Within PET-OMat-S+D3(BJ) (machine-learned potential), MoSiGe [P3212] (at 9 gigapascals) is found to have a V/N of 13.4 Å^3/atom.